Simulation summary

Na2LiI3Br6 (No. 12)
functional: AM05
ΔEf: -1.0 eV/atom

Rb2Cs2Zn4AsP3 (No. 8)
functional: HSE06
ΔEf: -0.5 eV/atom